| Formula | Case | Method | Remark | Core-level Hf 4f7/2 binding energy (from the vacuum level of the adsorbate-free surface, calibrated to one measured line) [eV] |
|---|---|---|---|---|
| HfO2(001) (monoclinic, clean surface) | surface Hf atom (bonded to 5 O, and to N of the adsorbate; 0.9 Å below the adsorbate-free surface's top heavy atom) beside intact adsorbed N2, θ = 0.95 nm⁻² | PBEsol ΔSCF on r2SCAN+rVV10 geometries | its lab check passed, but had no case like this; the surface is metastable, as it has a lower form; its calibration, in a metal, may not carry over; less sure for a transition metal in a compound | 21.88 |